Simulation summary

Crystal; Space group; Case; Functional; Remark; Energy relative to the P-3m1 order with 0% unlike pairs [meV/atom]
hafnium vanadium aluminum carbide HfVAlC; P-3m1; 25% unlike-species pairs, P-3m1 ordering; LDA (VWN); doubtful: it includes the strain energy of another functional's geometry; 8.989